PBEsol gives Ge₃Zr₂TiO₉ (No. 38) a volume per atom of 13.3 A^3/atom.